Computed values

Zr$_2$V$_2$CN (space group P2/m) was studied in DFT (PBEsol), where its resistivity ρ at 300 K equals 39.6 uOhm cm. Within DFT (PBEsol), D019 YAl$_3$ is found to have a resistivity ρ at 300 K of 17.8 uOhm cm. Within DFT (PBEsol), Ta$_3$Mo$_5$ (space group Amm2) is found to have a resistivity ρ at 300 K of 5.5 uOhm cm. Within r2SCAN meta-GGA, Y$_2$NiCu (space group Amm2) (cell parameters taken from La$_2$NiCu) is found to have a resistivity ρ at 300 K of 40.5 uOhm cm.